Calculations on In3Ga2As5 [C2] with MACE-MPA-0 (machine-learned potential) yield a softest optical mode frequency at q = 0 (negative if unstable) of 64.34 cm-1.
With PBEsol, we obtain for Zr2IrPtSi2 [Pmn21] a softest optical mode frequency at q = 0 (negative if unstable) of 89.39 cm-1.
With PET-OMat-S (machine-learned potential), we obtain for Al3RhNb2 [#194] a softest optical mode frequency at q = 0 (negative if unstable) of 109.6 cm-1.
Calculations on Ta5NbW6 [Immm] with PET-MAD-S 1.6 (machine-learned potential) yield a softest optical mode frequency at q = 0 (negative if unstable) of 94.57 cm-1.
Calculations on YZnRhGe2 [I-4m2] with SevenNet-0 (machine-learned potential) yield a softest optical mode frequency at q = 0 (negative if unstable) of -32.68 cm-1.
With SevenNet-l3i5 (machine-learned potential), we obtain for Hf3Cr2N5 [I4/mmm] a softest optical mode frequency at q = 0 (negative if unstable) of 56.11 cm-1.
Calculations on Al2Fe3Ti [#123] with PET-OMat-S (machine-learned potential) yield a softest optical mode frequency at q = 0 (negative if unstable) of 149.0 cm-1.
With PET-MAD-S 1.6 (machine-learned potential), we obtain for Zr2TiZn3 [P4/mmm] a softest optical mode frequency at q = 0 (negative if unstable) of 94.58 cm-1.
With PBEsol, we obtain for Al2Sc6O [#225] a softest optical mode frequency at q = 0 (negative if unstable) of 106.0 cm-1.
With PBEsol, we obtain for TiPd2Sn [I4/mmm] a softest optical mode frequency at q = 0 (negative if unstable) of 109.6 cm-1.
Calculations on ZnPdLa2 [#11] with PET-MAD-S 1.6 (machine-learned potential) (remark: doubtful: it relaxed to a cell whose proportions differ from the given one's by over 8%) yield a softest optical mode frequency at q = 0 (negative if unstable) of 52.66 cm-1.
Calculations on Sn4Ni2Ca3 [#12] with PBEsol yield a softest optical mode frequency at q = 0 (negative if unstable) of 47.97 cm-1.
Calculations on In3Sc2Ca [#123] with PET-OMAD-S (machine-learned potential) yield a softest optical mode frequency at q = 0 (negative if unstable) of 72.46 cm-1.
With PBEsol, we obtain for Sr6N2OF3 [C2/m] a softest optical mode frequency at q = 0 (negative if unstable) of 93.90 cm-1.
With PET-MAD-S 1.6 (machine-learned potential), we obtain for InRuZrSc [#99] a softest optical mode frequency at q = 0 (negative if unstable) of 81.29 cm-1.
With PET-OMat-S (machine-learned potential), we obtain for Sn2SrRb2Se4 [#12] a softest optical mode frequency at q = 0 (negative if unstable) of 23.39 cm-1.
Calculations on Mg3Pt2PdGa3 [P-62m] with PBEsol yield a softest optical mode frequency at q = 0 (negative if unstable) of 70.61 cm-1.
With MACE-MPA-0 (machine-learned potential), we obtain for Ni2CoWSi5 [#156] a softest optical mode frequency at q = 0 (negative if unstable) of 76.68 cm-1.
With rev-vdW-DF2, we obtain for CdAt2 [#164] a softest optical mode frequency at q = 0 (negative if unstable) of 42.16 cm-1.
With PET-OMat-S (machine-learned potential), we obtain for CuY2Te [#63] a softest optical mode frequency at q = 0 (negative if unstable) of 45.70 cm-1.
With PBEsol, we obtain for MgRb2Cl2I2 [#139] a softest optical mode frequency at q = 0 (negative if unstable) of 37.47 cm-1.
With PBEsol, we obtain for Mg2Y [I41/amd] a softest optical mode frequency at q = 0 (negative if unstable) of 71.94 cm-1.
Calculations on InBiSb2Te6 [#6] with SevenNet-0+D3(BJ) (machine-learned potential) yield a softest optical mode frequency at q = 0 (negative if unstable) of 33.88 cm-1.
Calculations on Hf2ZrIrN [Cmcm] with PBEsol yield a softest optical mode frequency at q = 0 (negative if unstable) of 80.82 cm-1.